MgScPt (space group P21/m) by DFT-r2SCAN => density of states within about 0.4 eV of the Fermi energy 0.548 states/eV per atom
Cd3Pd3Zn2 (space group Immm) by rev-vdW-DF2 => density of states within about 0.4 eV of the Fermi energy 0.282 states/eV per atom
Nb3Mo (space group P4/mmm) by r2SCAN+D3(BJ)-ATM+SOC => density of states within about 0.4 eV of the Fermi energy 1.088 states/eV per atom
Pr2Zr2O5S2 (space group I4/mmm) by PBEsol+SOC => density of states within about 0.4 eV of the Fermi energy 1.034 states/eV per atom, maximum spin magnetic moment on a single atom 1.853 μ_B, maximum on-site orbital magnetic moment (absolute value) 1.650 μ_B
Y6Ge2TeSe3 (space group C2) by DFT-r2SCAN => density of states within about 0.4 eV of the Fermi energy 0.303 states/eV per atom, highest Γ-point phonon frequency of the simulation cell 216.0 1/cm, energy relative to the composition-weighted average of Y3GeTe2 and Y3GeSe2 in their Immm forms 11.77 meV atom⁻¹
Sr2Mg2Ag4AlIn3 (space group Cm) by r2SCAN+D4 => density of states within about 0.4 eV of the Fermi energy 0.381 states/eV per atom, energy relative to the composition-weighted average of SrMgAg2In2 and SrMgAg2Al2 in their P-3m1 forms 2.507 meV atom⁻¹
Ru2CuPtO8 (space group Immm), -1.5% biaxial strain in the (100) plane by r2SCAN-L => density of states within about 0.4 eV of the Fermi energy 0.614 states/eV per atom
Ta4Nb4NiPd3 (space group I4mm), at 3 GPa by DFT-r2SCAN => density of states within about 0.4 eV of the Fermi energy 0.743 states/eV per atom
Ag3AuSe2 (space group R32) by DFT (LDA) => density of states within about 0.4 eV of the Fermi energy 0.102 states/eV per atom
Ir2CdGa (space group Cmmm) by rev-vdW-DF2 => density of states within about 0.4 eV of the Fermi energy 0.442 states/eV per atom
Nb2NiPt3 (space group C2) by DFT-PBEsol => density of states within about 0.4 eV of the Fermi energy 0.629 states/eV per atom, isotropic shear modulus μ (Hill approximation) 108.0 GPa, VRH-averaged elastic modulus E 284.5 GPa, highest Γ-point phonon frequency of the simulation cell 267.4 1/cm, energy relative to the composition-weighted average of NbPt2 and NbNi2 in their Immm forms -2.439 meV atom⁻¹, Voigt-Reuss-Hill Poisson ratio ν_VRH 0.318
AgGe2P3 (space group Cm) by DFT-r2SCAN => density of states within about 0.4 eV of the Fermi energy 0.108 states/eV per atom, highest Γ-point phonon frequency of the simulation cell 403.1 1/cm
VMoPt4 (space group Pmmm) by DFT (LDA) => density of states within about 0.4 eV of the Fermi energy 0.674 states/eV per atom
WSe3 (space group Imma) by MS0 => density of states within about 0.4 eV of the Fermi energy 0.532 states/eV per atom
ZrMoCN (space group P-6) by DFT-HSE06 => density of states within about 0.4 eV of the Fermi energy 0.363 states/eV per atom
Hf2AlN (space group C2/m) by DFT-HSE06 => density of states within about 0.4 eV of the Fermi energy 0.294 states/eV per atom